First-principles data

Co/Re(2 ML)/Ru(0001) (single adatom, pseudomorphic film) by transition-state theory on RPBE with r2SCAN+rVV10's prefactor (remark: not checked against measurements; the added element's arrangement is assumed) → rate per path of hopping in the easiest direction (25 °C) 8.7e+07 s⁻¹, rate per path of hopping in the easiest direction (100 °C) 6.9e+08 s⁻¹, rate per path of hopping in the easiest direction (250 °C) 7.4e+09 s⁻¹, rate per path of hopping in the easiest direction (400 °C) 2.8e+10 s⁻¹
aqueous oxidation of the Si-Si bond of SiF3-SiH2BH3⁻ (a cluster model of boron-doped silicon) by H2O2, 3 further explicit waters, etchant at 1 mol/L, multistep oxidation by ωB97M-V/SMD//B3LYP-D4 (remark: this method missed its lab check) → Gibbs energy barrier at 25 °C (largest rise from the reactants or any minimum reached first) 91.2 kJ/mol, log10 of the Eyring rate per bond in s⁻¹ (25 °C, 1 mol/L of etchant) -3.2, log10 of the second-order Eyring rate constant per bond in L mol⁻¹ s⁻¹ (25 °C, dilute limit) -3.2
VN (vanadium nitride) [#187], osmium diffusion via vacancies, on N's site, paired with a vacancy of N, rich limits set by the pure elements or spontaneous vacancies, ignoring other compounds by PBEsol on r2SCAN geometries (remark: the same calculation in r2SCAN missed its lab check; diffusion in real samples may be far faster) → activation energy of diffusion with equilibrium vacancies (V-rich) 3.00 eV, activation energy of diffusion with equilibrium vacancies (N-rich) 5.75 eV
a stack of α-In2Se3 (fourfold side up), α-In2Se3 (fourfold side down) and α-In2Se3 (fourfold side down) (bottom to top) in AcBbA CaAbC BcCaB stacking, sites lettered from the bottom, anions in capitals by r2SCAN+rVV10 (remark: not checked against measurements; rough, as the gap is nearly or fully closed) → mean electrostatic potential at layer 2's atoms minus layer 1's (from the bottom) 151.6 mV, electron transfer upward from layer 1 to layer 2 -3.37 ×10¹² cm⁻², mean electrostatic potential at layer 3's atoms minus layer 2's (from the bottom) -1019.0 mV, electron transfer upward from layer 2 to layer 3 -8.23 ×10¹² cm⁻²
NiAl (nickel monoaluminide) [#221], substitutional iridium on the nickel site (Ir(Ni)) by optB86b-vdW on r2SCAN geometries (remark: not checked against measurements) → solution energy (against bulk Ir and bulk Ni) -0.36 eV
amorphous 3:2:1 indium-gallium-zinc oxide, In atom (bonded to 5 O; 3.34 Å from the defect) at an O vacancy with two H 2.1 and 4.1 Å away (charge +2; as one H on metal and a hydroxyl; the missing O was bonded to 1 In and 2 Ga; the metals nearest to the vacant site are Ga at 2.4 Å, In at 2.5 Å, Ga at 2.6 Å, In at 3.2 Å and In at 3.3 Å) by r2SCAN meta-GGA (remark: such values missed their lab check, which had only other elements; a learned potential made the glass) → quadrupole coupling C_Q of ¹¹⁵In -204 MHz, field-gradient asymmetry η 0.78
decomposition of surface-bound BBr2 to surface-bound BBr and bromine adatom on W(110) by RPBE//rev-vdW-DF2 (remark: not checked against measurements) → reaction energy (each species adsorbed separately) -1.29 eV
amorphous 1:2:1 indium-gallium-zinc oxide, 10 O atoms (those within 4 Å of the defect) at an O vacancy (charge 0; the missing O was bonded to 1 In, 1 Ga and 1 Zn; nearest metals Ga at 1.7 Å, In at 1.8 Å, Zn at 1.9 Å, Ga at 3.7 Å and In at 4.0 Å) by r2SCAN meta-GGA (remark: not checked against measurements; a learned potential made the glass) → mean initial-state O 1s binding-energy shift (relative to the same atoms without the defect) 0.02 eV
antipolar orthorhombic (Pbca) ZrO2 with Al on 6.25% of the cation sites and Ta on 6.25% of the cation sites, clamped to the polar phase's (001) plane at 0% biaxial strain, in its own lowest orientation, one quasi-random Zr28Al2Ta2O64 cell by r2SCAN+rVV10 → effective coordination number of Al 5.4, mean bond length of Al 1.977 Å, effective coordination number of Zr 6.8, mean bond length of Zr 2.146 Å, effective coordination number of Ta 6.7, mean bond length of Ta 2.046 Å
rutile TiO2 [P42/mnm], Pd on Ti's site, net spin 0 μB at charge 0 and 1 μB at charge -1 by DD-r2SCAN + one-dimensional multiphonon theory with HSE06 coupling (remark: depends on the cell's size; from an extrapolated curve; such values missed their lab check badly, and real capture can be far faster) → direct multiphonon capture cross-section at 300 K (electron capture at charge 0) 1.3e-17 cm²
InP [F-43m], recoiling P atom, bonded to 4 In, 144-atom cell at 0 K, kicked about 3° off [110], 33° from pointing at a bonded neighbour, on a line that passes 0.2 Å from the P atom 4.2 Å ahead, one trajectory after a recoil of 17.2 eV by r2SCAN meta-GGA (remark: not checked against measurements) → energy stored in the relaxed damage 5.38 eV
bare (1-102) surface of α-Al2O3, ordered monolayer of the carboxylic acid C19H38O2 (R-COOH → RCOO* + H*, R = octadecyl, H* on a surface anion), 2.74 molecules per nm², 2 per cell by r2SCAN+rVV10 on rev-vdW-DF2 geometries (remark: not checked against measurements) → reaction energy per molecule (from the uncoated surface and the gas, negative if favourable) -4.50 eV
amorphous InGaZnO4, O atom (neighbours Zn at 1.95 Å (which has 4 O), Ga at 1.95 Å (4 O), Zn at 1.97 Å (4 O), Ga at 2.03 Å (4 O); 2.38 Å from the defect) at an O vacancy holding one H (charge -1; as H on metal; the missing O was bonded to 2 Ga and 1 Zn; nearest metals Ga at 1.4 Å, Zn at 1.9 Å, Ga at 2.3 Å, Ga at 3.0 Å and Zn at 3.4 Å) by HSE06 on r2SCAN geometries (remark: such values missed their lab check; a learned potential made the glass; it may ionize in a larger cell; metals trap two of the electrons, and in HSE06 such forms are almost never as stable as charge +1) → quadrupole coupling C_Q of ¹⁷O 2.35 MHz, field-gradient asymmetry η 0.52
SiHCl3 adsorbed on Si-terminated CoSi2(111) precovered with 3.4 acac per nm², 1.49 nm² cell, acac: acetylacetonate by r2SCAN+rVV10//rev-vdW-DF2 (remark: the same calculation in rev-vdW-DF2 missed its lab check on clean surfaces; the layer rearranges into a lower form than its reference; the layer has a lower arrangement that the search missed; the clean surface's cell may differ in width) → change in adsorption energy from the clean surface (positive if weaker) 0.06 eV
HfF4 + SiH(CH3)3 → HfHF3 + SiF(CH3)3 (gas-phase ligand exchange) by PW6B95-D3(BJ)//ωB97X-D3(BJ) (remark: not checked against measurements) → activation enthalpy at 298 K (from separated reactants, singlet path) 69.2 kJ/mol
O vacancy decorated with 2 H atoms near the amorphous Hf0.5Zr0.5O2/amorphous SiO2 interface, 1.2 Å into the amorphous Hf0.5Zr0.5O2 from interface 1 by r2SCAN meta-GGA (remark: one site in one model; a nearby site is lower; a lower state of another sort isn't counted; a lower structure may be missing; not checked against measurements) → binding energy (positive if bound) relative to 2 separate atoms of interstitial H 4.5 Å into the amorphous Hf0.5Zr0.5O2 (Fermi level at mid-gap of amorphous Hf0.5Zr0.5O2) -0.93 eV
β-Si3N4(0001) with 6.0 NH2 and 6.0 NH per nm², N atom (in Cl2H3N2Si; bonded to 2 H and N; accepting an H bond from N, donating an H bond to N) of the adsorbed product of the step N-SiCl3* + N2H4 → N-SiCl2(NHNH2)* + HCl (earlier: SiCl4 binds at N-H and loses Cl as HCl), coverage 0.67 per nm² by PBEsol ΔSCF on r2SCAN+rVV10 geometries (remark: not checked against measurements; the product may have lower forms) → core-level N 1s binding-energy shift (relative to N bonded to 2 H and N in gaseous N2H4) -1.55 eV
V_Ga–3H near the a-Al2O3/a-InGaZnO4 interface, 2.2 Å into the amorphous InGaZnO4 from interface 1 by HISS (remark: one site in one model; includes a wider rearrangement of the stack; not checked against measurements) → binding energy (positive if bound) relative to 3 free H atoms (charge +3 before and after) 13.77 eV, binding energy (positive if bound) relative to 3 free H atoms (charge +2 before and after) 13.72 eV, binding energy (positive if bound) relative to 3 free H atoms (charge +1 before and after) 12.36 eV, binding energy (positive if bound) relative to 3 free H atoms (Fermi level at mid-gap of amorphous InGaZnO4) 13.38 eV
hexagonal La2O3(0001) hydroxylated to 10.0 OH groups/nm², C atom (in C8H20N2OTa; bonded to 3 H and C; one of 5 alike) of the adsorbed product of the step O-Ta(NtBu)(NEt2)2* + H2O → O-Ta(NtBu)(NEt2)(OH)* + HNEt2 (earlier: Ta(NtBu)(NEt2)3 binds at O-H and loses NEt2 as HNEt2), coverage 0.83 per nm² by PBEsol ΔSCF on r2SCAN+rVV10 geometries (remark: its lab check passed, but had no case like this; one of several forms of this termination; the surface is metastable, as it has a lower form; the product may have lower forms; a little less sure, as it converged slowly) → core-level C 1s binding energy (from the vacuum level of the adsorbate-free surface, calibrated to one measured line) 288.34 eV
an O vacancy near the interface of orthorhombic Hf0.5Zr0.5O2(100) on amorphous Al2O3, 5.8 Å into the orthorhombic Hf0.5Zr0.5O2 from interface 2, at a site bonded to 2 Hf + 1 Zr by HSE06 hybrid DFT (remark: one site in one model) → net spin moment (charge state 0) 0.00 μB, shortest distance across the vacancy, Zr-Hf (charge state 0) 3.45 Å
α-cristobalite SiO2(101) surface with 2.4 OSi(CH3)3 and 2.4 OH groups per nm², surface Si atom (bonded to O and 2 C, and to O of the adsorbate; 1.2 Å below the adsorbate-free surface's top heavy atom) beside reacted COS (turned into C2H3OS (with CH3 from the slab, on Si)), coverage 0.61 per nm² by r2SCAN on r2SCAN+rVV10 geometries (remark: one of several forms of this termination; other products may be lower) → Bader charge of Si (ground state) 2.98 e, Bader charge of Si (with the core hole, counting its charge) 2.52 e
bare (111)-oriented silver surface, ordered monolayer of the alkyne C14H26 (R-C≡CH → RCC* + ½ H2, R = dodecyl) by rev-vdW-DF2 (remark: this kind of calculation missed its lab check) → packing density with the lowest energy per molecule (out of 3.97, 4.63 and 5.56) 4.63 molecules/nm²
SiC [P63mc], 6H polytype, in shear on (10-10) along [-12-10], other stresses relaxed by r2SCAN meta-GGA → volume change (at 21% shear strain) -0.3 %, volume change (at 24.5% shear strain) -0.6 %, volume change (at 28% shear strain) -1.1 %, volume change (at 31.5% shear strain) -1.8 %, volume change (at 35% shear strain) -2.7 %
ordered Hf0.5Zr0.5O2 [#7], aluminum–yttrium complex (Al(Zr)–Y(Zr)), polar orthorhombic phase, Hf and Zr in alternate (001) planes, charge -1, spin 1/2, about C1 symmetry, nucleus: Hf with 7 O at 2.03 to 2.30 Å, 2.3 Å from the atom with the most spin by HSE06 hybrid DFT (remark: this charge is never the stable one) → net spin on the atom (in its Voronoi cell) -0.007 electrons, net d spin on the atom (in its PAW sphere) -0.006 electrons
one Ca atom on suspended single-layer 1H-WS2 with a pair of neighbouring V_S in the upper face by RPBE on r2SCAN+rVV10 geometries (remark: the same calculation in r2SCAN+rVV10 missed its lab check; at its deepest site the atom has taken the place of one S, which it pushed off) → binding energy (at its deepest site, against the free atom, positive if bound) 2.91 eV, energy relative to an adatom on the pristine sheet (at its deepest site) -2.66 eV
Rh at the coincidence interface of Cu(111) with N-terminated TiN(111), one solute atom per 0.66 nm², matched at 4:3 surface cells, rotated by 30°, TiN strained by -2.4% and -2.4% by r2SCAN meta-GGA (remark: not checked against measurements; an idealized interface, with no sites tried inside the TiN) → free-surface segregation energy from a substitutional site in bulk Cu (negative if bound) (solute on the Cu fracture surface) 0.11 eV
otherwise clean Si(001)-2×1, with its top layer of Ge, band of the scissor of SiH2 bonded to two Ge (one mode per cell) at the reacting site before the step SiH2* → SiH* + H* (bridging neighbouring atoms of two dimers in one row (Ge and Ge)), 2.4 nm² cell by GGA-PBEsol → harmonic wavenumber 856 cm-1
aqueous conversion of [Fe(NH2OH)2(H2O)4]²⁺ (octahedral, quintet, ligand bound by 1 O on N and 1 amine N, protonated at O on N and amine N) to [Fe(NH2OH)2(H2O)3]²⁺ (trigonal bipyramidal, quintet, ligand bound by 2 O on N, protonated at amine N ×2), balanced by liquid water; ligand, in any protonation state: hydroxylamine by ωB97M-V/SMD//B3LYP-D4 with no outer waters (remark: not checked against measurements) → standard Gibbs energy change at 25 °C 22.2 kJ/mol
AlF3 + SiCl(CH3)3 → AlClF2 + SiF(CH3)3 (gas-phase ligand exchange) by ωB97M-V//ωB97X-D3(BJ) (remark: not checked against measurements; the saddle lies below the separated products) → activation enthalpy at 298 K (from separated reactants, singlet path) -27.5 kJ/mol
gas-phase dissociative ionization e⁻ + NbO(OH)(OiPr)2 → NbO(OH)(OiPr)⁺ + OiPr + 2 e⁻ by PBE0-D3(BJ)//ωB97X-D3(BJ) (remark: not checked against measurements) → thermochemical threshold energy at 0 K 11.77 eV
bare (111)-oriented platinum surface, O atom (in C6H5CoO; bonded to C) of the adsorbed product of the step CoCp(CO)2 → Co(C5H5)(CO)* + CO*, coverage 0.94 per nm² by RPBE ΔSCF on r2SCAN+rVV10 geometries (remark: its lab check passed, but had no case like this; not fully relaxed in its magnetic state; the product may have lower forms) → core-level O 1s binding energy (from the Fermi level, calibrated to one measured line) 531.06 eV
surface-hydroxylated m-ZrO2(-111) (4.5 OH_br/nm²), N atom (in C7H12NZr; bonded to 2 C and Zr, and to Zr of the surface) of the adsorbed product of the step O-Zr(C5H5)(NMe2)2* → O-ZrH(C5H5)(NMe2)* + MeN=CH2 (earlier: ZrCp(NMe2)3 binds at O-H and loses NMe2 as HNMe2), coverage 0.75 per nm² by r2SCAN ΔSCF on r2SCAN+rVV10 geometries (remark: its lab check passed, but had no case like this; the product may have lower forms) → core-level N 1s binding energy (from the vacuum level of the adsorbate-free surface, calibrated to one measured line) 402.57 eV